Calculated properties

thermal ALD of CuAl on Al/Cu-terminated η2-CuAl(001) (axes b < c < a) from [CuCl]3, then Al(C2H5)3, doses: 10 Pa for 2 s then 100 Pa for 10 s, with 5 s purges by a mean-field microkinetic model on RPBE//rev-vdW-DF2 (worse than guessing on published processes) (remark: this model missed its lab check; growth may be false or begin too cold, as the functionals may put it too far downhill; growth from the precursor alone may be false; saturation is unsure, as dense layers rebuild the surface; self-limited growth; the amount may depend on the film's assumed reach) -> net Al GPC at 300 °C 17 atoms/nm², net Cu GPC at 300 °C 24 atoms/nm²
thermal ALD of Ni2Al3 on Al-terminated Ni2Al3(10-11) from NiCp(NO), then Al(N(CH3)2)3, then H2, doses: 10 Pa for 2 s then 100 Pa for 10 s then 100 Pa for 10 s, with 5 s purges by a mean-field microkinetic model on r²SCAN+rVV10//rev-vdW-DF2 (worse than guessing on published processes) (remark: this model missed its lab check; growth from the precursor alone may be false; the model has no sink for the precursor's carbon, so any that stays limits growth; saturation is unsure, as dense layers rebuild the surface; no growth of Ni2Al3, with solid Al2O3 favoured; that may be false, as this functional puts deposition too far uphill) -> net Al GPC at 100 °C 0.00 atoms/nm², net Ni GPC at 100 °C 0.00 atoms/nm², net Al GPC at 200 °C 0.00 atoms/nm², net Ni GPC at 200 °C 0.00 atoms/nm²
thermal ALD of ZrAl3 on Al-terminated D023-ZrAl3(110) from Zr(N(CH3)2)3Cp, then Al(CH3)3, then H2, doses: 10 Pa for 2 s then 100 Pa for 10 s then 100 Pa for 10 s, with 5 s purges by a mean-field microkinetic model on RPBE//rev-vdW-DF2 (worse than guessing on published processes) (remark: this model missed its lab check; the model has no sink for the precursor's carbon, so any that stays limits growth; the cycles deposit an excess of the co-reactant's metal; the co-reactant alone keeps depositing its own metal) -> net Al GPC at 400 °C 14 atoms/nm², net Zr GPC at 400 °C 0.00 atoms/nm²